Mg2Ag, (001) film, about 10 Å thick, with Li for the outermost Mg; DFT-PBEsol; work function φ: 2.7 eV
MgScGaO4 [R3m]; DFT-PBE; theoretical E_g^dir: 3.339 eV
rhombohedral SnZrGeSi₃N₈ [#160], neutral germanium antisite on the silicon site (Ge(Si)), 28-atom cell; HSE06@PBE; theoretical maximum gap around the Fermi energy: 2.300 eV; theoretical energy gap between occupied and unoccupied states: 2.300 eV
FePtNi [P3m1], (11-20) surface, 6.6 Å film; DFT-PBEsol; work function φ: 4.7 eV
(001) orthorhombic Ca₃NAs surface [#62], 6.7 Å film; DFT-PBEsol; ionisation energy: 2.2 eV
Cs2PdPt2S4 [C2/m]; DFT (LDA) (remark: doubtful: it includes the strain energy of another functional's geometry); ΔH_mix relative to Cs₂Pt₃S₄ (Fmmm) and Cs₂Pd₃S₄ (Fmmm): -3.508 meV/atom
(100) tetragonal In₄K surface [#139], 4.9 Å film; r²SCAN+D3(BJ) (remark: doubtful); electronic density of states near the Fermi level (within about 0.2 eV): 0.393 states/eV per atom
CdSe, (110) film, about 9 Å thick; DFT-PBEsol; unit-cell edge length a: 4.306 Å; b lattice parameter: 6.090 Å; mean nearest-neighbour (NN) spacing: 2.590 Å; distance between the outermost atomic planes: 6.904 Å